According to mTASK, neutral $\mathrm{V_{Be}}$ in CdBeSe$_{2}$ (I$\bar{4}$2d) (32-atom cell) has a largest atomic spin magnetic moment of 0.239 Bohr magnetons.
According to r2SCAN+rVV10, Sr substituting for Cs in Cs2RuCl6 (Fm-3m) (1 in 8) (remark: doubtful: the cells may be in different spin or electronic states, so their differences needn't come from the stated change) has a largest atomic spin magnetic moment of 1.333 Bohr magnetons.
At the r²SCAN level, VCsSe$_{2}$(001) (C2/c) (10.6 Å film) shows a largest atomic spin magnetic moment of 1.944 Bohr magnetons.
According to LDA, Nb$_{2}$VAlO$_{8}$ (Cm) has a largest atomic spin magnetic moment of 1.646 Bohr magnetons.
At the N12-SX level, CuAgAsO$_{4}$ (I$\bar{4}$) shows a largest atomic spin magnetic moment of 0.759 Bohr magnetons.
According to WC, a (001) slab of MnSnAgTe$_{3}$ (about 9 Å thick (on the ordered crystal's own axes), with Se for the outermost Te) has a largest atomic spin magnetic moment of 3.801 Bohr magnetons.
At the rev-vdW-DF2 level, VZrAt$_{6}$ (P$\bar{3}$1m) (remark: doubtful: the moment doesn't fit the electron count, so bands are partly filled on this k-mesh) shows a largest atomic spin magnetic moment of 2.339 Bohr magnetons.
According to r2SCAN+D3(BJ)-ATM, $\mathrm{Mo_{Nb}}$ in wolframite NbInO$_{4}$ (1 in 4) (remark: doubtful: differences from other cells or methods may come from unequal k-meshes, smearings or other settings) has a largest atomic spin magnetic moment of 0.560 Bohr magnetons.
According to rVV10, CuC$_{4}$N$_{2}$H$_{4}$Cl$_{2}$ (C2/m) has a largest atomic spin magnetic moment of 0.541 Bohr magnetons.
At the LDA level, a sheet of Ca2MnBr6 (C2/m) (2 layers) shows a largest atomic spin magnetic moment of 4.324 Bohr magnetons.
According to HSE03, V2WMoS8 (P-6m2) has a largest atomic spin magnetic moment of 1.081 Bohr magnetons.
At the MS-B86bl level, a two-dimensional (2D) nanosheet of NiMn$_{2}$O$_{8}$ (P$\bar{3}$) (3 layers) shows a largest atomic spin magnetic moment of 1.417 Bohr magnetons.
According to LAK, Cr$_{2}$CaO$_{6}$ (C2/m) has a largest atomic spin magnetic moment of 1.139 Bohr magnetons.
At the PBEsol level, V$_{3}$PO$_{7}$(11$\bar{2}$0) (R3m) (4.0 Å film) shows a largest atomic spin magnetic moment of 1.776 Bohr magnetons.
At the LDA level, OsLiCl$_{6}$ (C2/m) shows a largest atomic spin magnetic moment of 1.524 Bohr magnetons.
According to HSE06, the (100) surface of YNiO3 (Pnma) (11.0 Å film) has a largest atomic spin magnetic moment of 1.038 Bohr magnetons.
At the r²SCAN level, $\mathrm{Cr_{Si}}$ (site 2 of 2) in two-layer pseudowollastonite (CaSiO$_{3}$) (1 in 6) (remark: doubtful: two programs disagree under PBEsol) shows a largest atomic spin magnetic moment of 1.566 Bohr magnetons.
At the N12 level, Ru$_{2}$CaBa$_{3}$O$_{9}$ (P6$_{3}$/mmc) (remark: not the ground state; doubtful: a missing or small moment may come from starting with too little spin, or none) shows a largest atomic spin magnetic moment of 1.195 Bohr magnetons.
At the HSE06 level, orthorhombic perovskite RhSmO$_{3}$(100) (5.7 Å film) shows a largest atomic spin magnetic moment of 4.906 Bohr magnetons.
According to HSEsol, CuAgCo(001) (C2/m) (13.5 Å film) (remark: doubtful: the cells may be in different spin or electronic states, so their differences needn't come from the stated change) has a largest atomic spin magnetic moment of 2.026 Bohr magnetons.
According to mBEEF, RuCs$_{2}$F$_{2}$I$_{2}$Br$_{2}$ (Fmmm) has a largest atomic spin magnetic moment of 1.664 Bohr magnetons.
At the HSE06 level, a (100) slab of NiTiBaAs$_{2}$ (about 12 Å thick, with Zr for the outermost Ti) shows a largest atomic spin magnetic moment of 0.843 Bohr magnetons.
According to HSE06+D3(BJ), V$_{2}$Hf$_{3}$S$_{10}$ (C2/m) has a largest atomic spin magnetic moment of 1.099 Bohr magnetons.
At the PBEsol+SOC level, a two-dimensional (2D) nanosheet of MnMg$_{2}$Cl$_{6}$ shows a largest atomic spin magnetic moment of 4.440 Bohr magnetons and a max. abs. orbital moment on a single atom of 0.003 Bohr magnetons.